Calculated properties

- gallium(III) nitride (GaN), manganese dopant on a gallium site neighboring the fluorine interstitial, charge 0, spin 3/2, about Cs symmetry, nucleus: Ga with 4 N at 1.95 to 2.05 Å and 1 F at 2.04 Å, 3.15 Å from the atom with the most spin, mean of 2 alike: HSE ⁶⁹Ga quadrupolar coupling constant CQ 13.6 MHz, asymmetry parameter of the electric-field-gradient (EFG) tensor 0.61, integrated spin magnetization in the atom's Voronoi volume 0.007 electrons, s-projected spin magnetization within the atom's PAW sphere 0.003 electrons, Np↑ − Np↓ in the atom's PAW sphere 0.006 electrons